| formula | space group | theory | permittivity at 633 nm (ε1) | permittivity at 633 nm (ε2) |
|---|---|---|---|---|
| Ta2VAu2 | I4/mmm | DFT (r2SCAN) | 9.3 | 21 |
| Pu3Sb | Pm-3m | r2SCAN+rVV10 | -2.0 | 21 |
| PrPtSi | I4_1md | DFT (r2SCAN) | -4.3 | 14 |
| TiNb14Sn | P4/mmm | DFT (r2SCAN) | -8.1 | 20 |